monoclinic NiCoP2S6 (C2, no. 5) by r²SCAN+rVV10 => compression modulus 39 GPa
orthorhombic Sc2GaSi (Amm2, no. 38) by DFT (r2SCAN) => compression modulus 95 GPa
CaFeIr (Imma) by DFT (r2SCAN) => compression modulus 119 GPa
monoclinic CrW2Se4S2 (Pc, no. 7) by r²SCAN+rVV10 => compression modulus 50 GPa
trigonal YAu2ZnGa2 (P-3m1, no. 164) by DFT (r2SCAN) => compression modulus 101 GPa
YHfFe4 (F-43m) by DFT (r2SCAN) => compression modulus 124 GPa
monoclinic YCuF5 (C2/c, no. 15) by DFT (r2SCAN) => compression modulus 84 GPa
orthorhombic Eu5(BO3)3Cl (C2221, no. 20) by DFT (r2SCAN) => compression modulus 83 GPa
monoclinic MnCoSi2 (P21, no. 4) by DFT (r2SCAN) => compression modulus 207 GPa
orthorhombic Nb5Ru (Cmmm, no. 65) by DFT (r2SCAN) => compression modulus 201 GPa
triclinic C5H11F3N2 (P-1, no. 2) by r²SCAN+rVV10 => compression modulus 15 GPa
rhombohedral Sc8CO3N4 (R-3m, no. 166) by DFT (r2SCAN) => compression modulus 199 GPa
monoclinic Sr2Pd2Ga3 (C2/m, no. 12) by DFT (r2SCAN) => compression modulus 65 GPa
Ta2RhPd (I4/mmm) by DFT (r2SCAN) => compression modulus 240 GPa
SrPdCu (P-6m2) by DFT (r2SCAN) => compression modulus 61 GPa
tetragonal Zr5Si2Sb (I4/mcm, no. 140) by DFT (r2SCAN) => compression modulus 127 GPa
hexagonal ZrNbNi6 (P-6m2, no. 187) by DFT (r2SCAN) => compression modulus 210 GPa
tetragonal RbAuC2 (P4/mmm, no. 123) by DFT (r2SCAN) => compression modulus 36 GPa
tetragonal BaLaPt2 (P4/mmm, no. 123) by DFT (r2SCAN) => compression modulus 65 GPa
cubic Sr3Ta4O12 (Im-3, no. 204) by DFT (r2SCAN) => compression modulus 193 GPa
CuIn3P2S2 (P-4m2) by DFT (r2SCAN) => compression modulus 70 GPa
PdIr2F9 (P321) by DFT (r2SCAN) => compression modulus 37 GPa
Y5SiTe5 (C2/m) by r²SCAN+rVV10 => compression modulus 54 GPa
monoclinic MnTiVSe2S2 (Cm, no. 8) by DFT (r2SCAN) => compression modulus 63 GPa
rhombohedral YMg2Au4Zn (R-3m, no. 166) by DFT (r2SCAN) => compression modulus 92 GPa
tetragonal BaInGeF (P4/nmm, no. 129) by r²SCAN+rVV10 => compression modulus 48 GPa
triclinic C2H10Ga2Ge4N2O12 (P-1, no. 2) by r²SCAN+rVV10 => compression modulus 45 GPa
monoclinic KPuP2S7 (P21/c, no. 14) by DFT (r2SCAN) => compression modulus 23 GPa
Ba2SrAs (R3m) by r²SCAN+rVV10 => compression modulus 13 GPa
Sr2Zn3Ga (Cm) by DFT (r2SCAN) => compression modulus 40 GPa
tetragonal Sc2NbZn (P4/mmm, no. 123) by DFT (r2SCAN) => compression modulus 91 GPa
rhombohedral Y3Ni8In (R3m, no. 160) by DFT (r2SCAN) => compression modulus 135 GPa